Calculated properties

1. IrAl (space group Pm-3m, No. 221), vacancy-assisted Ta migration, replacing iridium, with an iridium-site vacancy as its partner: r²SCAN Bader charge of Ta (at the transition state) -0.29 e, magnetic moment of Ta (at the transition state) 1.11 μB, relaxation volume (at the transition state) 9.4 Å³, shortest Ta-Al distance (at the transition state) 2.63 Å, shortest Ta-Ir distance (at the transition state) 2.78 Å
2. bare Ta(110), surface Ta atom (bonded to 10 Ta, and to Cl of the adsorbate; level with the adsorbate-free surface's top heavy atom; one of 2 alike) beside the adsorbed product of the step AlCl3 → AlCl2* + Cl*, coverage 0.81 per nm²: r2SCAN on r2SCAN+rVV10 geometries (remark: the product may have lower forms) Bader charge of Ta (ground state) 0.08 e, Bader charge of Ta (with the core hole, counting its charge) -0.60 e
3. bare monoclinic HfO2(001), Ta atom (in C10H30N5Ta; bonded to 5 N, and to O of the surface) of reacted Ta(NMe2)5 (split into C8H24N4Ta (on Hf and O) and C2H6N (on Hf)), coverage 0.95 per nm²: r2SCAN on r2SCAN+rVV10 geometries (remark: the surface is metastable, as it has a lower form; includes a rearrangement of the slab; other products may be lower) Bader charge of Ta (ground state) 2.60 e, Bader charge of Ta (with the core hole, counting its charge) 2.32 e, adsorbate's gain of Bader electrons with the core hole (which overstates the charge transfer) 0.27